Calculated properties

Compound & Symmetry & System & Method & Remark & Log10 of the diffusivity in m²/s (100 °C) & Log10 of the diffusivity in m²/s (400 °C) & Log10 of the diffusivity in m²/s (800 °C) & Activation energy of diffusion (Arrhenius slope at 400 °C) [eV] & Log10 of the diffusion prefactor D0 in m²/s (400 °C) \\
\hline
IrSi & Pnma & migration of the iodine interstitial, resting configuration: I substituting for Si, displaced Si atom pushed off its site, minimum-diffusivity direction [100] & r2SCAN + harmonic transition-state theory & not checked against measurements; the lowest interstitial has a host atom off its site, which may take a high barrier to reach; the small cell strains the interstitial, raising its energy; the small cell strains the saddle, raising its energy; one saddle of the network is mostly a move of host atoms, with an assumed prefactor; a lower path may have been missed; most of the impurity would be trapped at vacancies, so a measured diffusivity would be lower; reaching this path from the most stable site may cost more & -49.5 & -30.4 & -21.6 & 3.17 & -6.6 \\
WSi$_2$ & I4/mmm & migration of the carbon interstitial, [001] direction, where diffusivity is lowest & r2SCAN+rVV10 + harmonic transition-state theory on rescaled r2SCAN geometries and vibrations & not checked against measurements; most of the impurity would be trapped at vacancies, so a measured diffusivity would be lower & -18.3 & -13.0 & -10.6 & 0.88 & -6.4 \\
Ti$_2$CN & I4$_1$/amd & migration of the oxygen interstitial, in its stable configuration O displaces N and occupies its site, along [001], where diffusion is fastest & r2SCAN+rVV10 + harmonic transition-state theory on rescaled r2SCAN geometries and vibrations & not checked against measurements; the lowest interstitial has a host atom off its site, which may take a high barrier to reach; in the undisturbed crystal it would dissolve less, bind to vacancies much more strongly and perhaps move faster; most of the impurity would be trapped at vacancies, so a measured diffusivity would be lower; reaching this path from the most stable site may cost more & -31.4 & -20.7 & -15.8 & 1.77 & -7.4 \\
IrAl & Pm$\bar{3}$m & migration of the iodine interstitial & RPBE + harmonic transition-state theory on rescaled r2SCAN geometries and vibrations & not checked against measurements; the real crystal is probably full of vacancies, unlike this ideal one; the small cell strains the interstitial, raising its energy; the small cell strains the saddle, raising its energy; most of the impurity would be trapped at vacancies, so a measured diffusivity would be lower & -22.0 & -15.3 & -12.1 & 1.12 & -6.9 \\